Calculated properties

Task: estimate the PBE+D3(BJ) result for Ta2Se4S in Cm.
Answer: mean distance from S to its 2 nearest neighbours 2.386 Å and mean distance from Se to its 2 nearest neighbours 2.569 Å

Q: What does PBE give for Co6ZrGe6 in P6/mmm?
A: The energy of formation is -0.3 eV/atom.

Q: What does PBE give for the (100) facet of η2-CuAl (film thickness 6.0 Å) (remark: doubtful)?
A: The density of states within about 0.2 eV of the Fermi level is 0.355 states/eV per atom.

Q: What does AM05 give for the (110) facet of L10 FePt (film thickness 7.6 Å)?
A: The density of states within about 0.2 eV of the Fermi level is 1.129 states/eV per atom, the spin polarisation near the Fermi level is -55.53 % and the largest spin moment on one atom is 3.196 μB.

Q: What does PBEsol give for the (10-10) facet of MgSiN2 in R-3m (film thickness 4.1 Å)?
A: The surface energy is 2.8 J/m2.

Task: estimate the MACE-MPA-0 (machine-learned potential) result for In3Y5O12 in P1.
Answer: bulk modulus 141 GPa

Task: estimate the PBE result for a neutral sulfur vacancy (site 1 of 7) in Sn3HfS7Se in P3m1 (36-atom cell, μ_i = μ_i(pure element)) (remark: doubtful: it includes the strain energy of another functional's geometry).
Answer: defect formation energy 3.8 eV

Task: estimate the RPBE result for a neutral titanium vacancy (next to 10 Al and 2 Ti) in Al7PtTi4 in Pmmm (24-atom simulation cell).
Answer: density of states within about 0.4 eV of the Fermi level 0.603 states/eV per atom

Q: What does r²SCAN+D3(BJ) give for a silicon substitutional on gallium in wurtzite GaN in P6_3mc (5.56% Si doping)?
A: The calculated widest gap near the Fermi level is 2.526 eV and the calculated gap between filled and empty levels is 0.000 eV.
When undoped GaN (P63mc) is measured, the band gap is 3.4 eV (bulk).

Q: What does LDA (VWN) give for the (111) facet of Bi3La in Pm-3m (film thickness 11.6 Å)?
A: The density of states within about 0.2 eV of the Fermi level is 0.658 states/eV per atom.

Task: estimate the r2SCAN result for NbMo3S4Se4 in Pm (remark: doubtful: it includes the strain energy of another functional's geometry).
Answer: energy of formation -0.9 eV/atom

Task: estimate the PET-OMAD-S (machine-learned potential) result for AgCu2Sn in Pmn21.
Answer: volume 15 Å³/atom

Task: estimate the SevenNet-l3i5 (machine-learned potential) result for the (110) surface of rock-salt ZrN in Fm-3m (11.4 Å film).
Answer: surface energy 2.3 J/m2

Task: estimate the PBEsol result for the (11-20) facet of AlYO3 in R-3c (film thickness 10.5 Å).
Answer: calculated band gap 4.1 eV

Q: What does PBE give for ZnMgO2 in R-3m (+1% biaxial epitaxial strain on (0001), i.e. {111} referred to the cubic parent cell)?
A: The lattice constant a is 3.072 Å and the lattice constant c is 14.73 Å.

Q: What does PBEsol give for the (11-20) facet of Cd5S2SeTe2 in R3m (film thickness 6.5 Å)?
A: The surface energy is 0.3 J/m2.

Q: What does PBEsol give for an iron substitutional on aluminum in GaAlIn2As3Sb in Pm (1/4 substitution) (remark: doubtful: the moment doesn't fit the electron count, so bands are partly filled on this k-mesh)?
A: The net spin moment of the cell is 4.003 μB and the largest spin moment on one atom is 2.977 μB.

Task: estimate the r²SCAN+D3(BJ) result for Sn3ZrSe8 in P-3m1.
Answer: lattice constant a 7.648 Å and lattice constant c 6.211 Å

Task: estimate the PBE result for the (10-10) facet of Zn5MgO6 in P31m (film thickness 14.8 Å).
Answer: mean distance to the nearest neighbour 1.965 Å, distance between the film's outermost nuclei 13.19 Å and shortest distance between two atoms 1.881 Å

Task: estimate the PBEsol result for the (100) surface of α-cristobalite GeO2 in P41212 (5.0 Å film).
Answer: surface energy 0.5 J/m2

Task: estimate the PET-MAD-S 1.6+D3(BJ) (machine-learned potential) result for the (11-20) facet of Al2InSb3 in P3m1 (film thickness 6.7 Å).
Answer: surface energy 0.7 J/m2

Q: What does GFN1-xTB (tight binding) give for Si3C in P3m1?
A: The density of states within about 0.4 eV of the Fermi level is 0.113 states/eV per atom.

Q: What does r²SCAN+D3(BJ) give for perovskite ZnKF3 in Pm-3m?
A: The highest zone-centre vibration of the computed cell is 543.6 cm⁻¹.

Task: estimate the revPBE result for the (010) facet of ZrHfN2 in C2/m (film thickness 4.8 Å).
Answer: work function 2.8 eV